{"compound": "hydroxylated m-HfO2(001) at a bridging OH coverage of 7.6 nm⁻²", "system": "F atom (bonded to Mo; F-Mo 1.84 Å; one of 2 alike) of intact adsorbed MoF6, at a coverage of 0.95/nm²", "method": "HSE06 ΔSCF on r²SCAN+rVV10 geometries", "remark": "not checked against measurements; at best metastable, as a reacted form is lower; less sure, as electrons probably drifted into a level that the hole pulls down", "chemical shift ΔEb of the fluorine 1s binding energy relative to fluorine bonded to molybdenum in MoF6 vapour [eV]": -2.87}